Computed values

- ordered Ga<sub>0.75</sub>Al<sub>0.25</sub>N in P-43m, temperature: 300, mass of: Al, mass: 69.7: Boltzmann equation in r2SCAN, with Al's mass set to 69.7 mean lattice thermal conductivity at 300 K by the Boltzmann equation in r2SCAN, with one element's mass changed 188.96 W/(m K), lattice thermal conductivity in its best direction at 300 K by the Boltzmann equation in r2SCAN, with one element's mass changed 188.96 W/(m K), lattice thermal conductivity in its worst direction at 300 K by the Boltzmann equation in r2SCAN, with one element's mass changed 188.96 W/(m K), ratio of the best direction's lattice thermal conductivity to the worst's at 300 K by the Boltzmann equation in r2SCAN, with one element's mass changed 1.00, mean lattice thermal conductivity with one isotope of each element at 300 K by the Boltzmann equation in r2SCAN, with one element's mass changed 245.56 W/(m K), mean width of the phonons, as a share of their frequency, at 300 K by the Boltzmann equation in r2SCAN, with one element's mass changed 0.17 %
- (20-21) Sc<sub>2</sub>H<sub>2</sub>S surface in P6<sub>3</sub>/mmc: r²SCAN surface energy 1.32 J/m²
- LaAlTeO6 in P312: HSE net magnetic moment 0.00 μB per atom
- MgZr<sub>2</sub>H<sub>6</sub> in R-3m: GGA-PBEsol bulk modulus 103 GPa
- InGa<sub>2</sub>N<sub>3</sub> in Cc: r2SCANh formation energy -0.45 eV per atom
- Cu2MoO4 in P2/c, temperature: 900, bands: hse06, carriers: holes, doping: 19: AMSET without the carriers' screening of phonons (r2SCAN's bands fitted to HSE06's, with spin-orbit coupling) mobility of holes at 900 K by AMSET 1 cm²/(V s), mobility of holes at 900 K by AMSET along the second-best axis 1 cm²/(V s), share of polar phonons in the pure crystal's scattering of holes at 900 K 90 %, rate at which polar phonons scatter holes in the pure crystal at 900 K 377.4 per ps, mobility with 10¹⁹ holes per cm³ at 900 K by AMSET 1 cm²/(V s), conductivity with 10¹⁹ holes per cm³ at 900 K by AMSET 2 S/cm
- CrB4O6N in P63/m: Boltzmann equation in r2SCAN+U (remark: without scattering by spins) ratio of the best direction's lattice thermal conductivity to the worst's at 300 K by the Boltzmann equation in r2SCAN+U 1.07, lattice thermal conductivity in its worst direction at 300 K by the Boltzmann equation in r2SCAN+U 21.66 W/(m K), mean lattice thermal conductivity at 300 K by the Boltzmann equation in r2SCAN+U 22.72 W/(m K), mean lattice thermal conductivity in r2SCAN+U at 300 K in grains of 20 nm 7.6 W/(m K)
- (010) ScPtZn surface in Cmcm: r²SCAN surface energy 1.44 J/m²
- Mn<sub>4</sub>N<sub>3</sub> in I4/mmm: r²SCAN formation energy -0.56 eV per atom
- SnTe<sub>3</sub>O<sub>8</sub> in Ia-3: HSE calculated least direct gap 4.65 eV, density 5.75 g/cm³, energy above competing phases -4 meV/atom [observed: density 6.02 g/cm³ (cubic, experimental density)]
- Th<sub>2</sub>BiTe in P4/mmm: r2SCAN+rVV10 formation energy -0.99 eV per atom
- La<sub>3</sub>Au<sub>3</sub>As<sub>4</sub> in I-43d: r²SCAN bulk modulus 85 GPa
- Zn2I5Cl in Pmma: r2SCANh (remark: without LO-TO splitting) highest zone-center phonon frequency 301 cm⁻¹
- MgZnO2 in P3m1, bands: hse06, direction: fastest, kelvin: 300, field: 300, length: 50: ensemble Monte Carlo (on r2SCAN's valleys corrected by HSE06) (remark: still rising where the simulation ends) maximum drift velocity of electrons 2.20 10⁷ cm/s
- Zn<sub>3</sub>Ge<sub>2</sub>Te<sub>5</sub> in R3m: an independent-particle absorption spectrum (r2SCAN, shifted to HSE06's gap) birefringence at 589 nm 0.416, refractive index at 589 nm 4.76
- HoScHg in Pnma: GGA-PBEsol density 9.51 g/cm³, states at Fermi level 0.40 per eV per atom
- La<sub>3</sub>BiO<sub>4</sub> in P4/mmm: r²SCAN (remark: the magnetic order is undecided) net magnetic moment 0.00 μB per atom
- WMoAl2B2 in Amm2: r²SCAN shear modulus 158 GPa, Young's modulus 387 GPa
- BN in F-43m: RPA on RPBE's orbitals, for r2SCAN's lowest face surface energy by the RPA 3.23 J/m²
- CaAuGa in Pnma: r²SCAN bulk modulus 72 GPa
- (121) HgGaAlSiAs<sub>4</sub> surface in I-4: r²SCAN surface energy 0.67 J/m²
- CuPtO<sub>2</sub> in Pmna, temperature: 300: Boltzmann equation in r2SCAN+U mean width of the phonons, as a share of their frequency, at 300 K by the Boltzmann equation in r2SCAN+U 0.58 %, share of the lattice thermal conductivity that is tunnelling between modes at 300 K by the Boltzmann equation in r2SCAN+U 0.20 %
- LiO in C2/m: r²SCAN net magnetic moment 0.50 μB per atom
- Ba2Sc2GeS6 in P-1, temperature: 300: Boltzmann equation in PET-MAD, on a structure that the potential relaxed and DFT didn't mean lattice thermal conductivity at 300 K by the Boltzmann equation in a learned potential 0.98 W/(m K), lattice thermal conductivity in its best direction at 300 K by the Boltzmann equation in a learned potential 1.44 W/(m K), lattice thermal conductivity in its worst direction at 300 K by the Boltzmann equation in a learned potential 0.61 W/(m K), ratio of the best direction's lattice thermal conductivity to the worst's at 300 K by the Boltzmann equation in a learned potential 2.36, mean lattice thermal conductivity with one isotope of each element at 300 K by the Boltzmann equation in a learned potential 0.98 W/(m K), mean width of the phonons, as a share of their frequency, at 300 K by the Boltzmann equation in a learned potential 4.90 %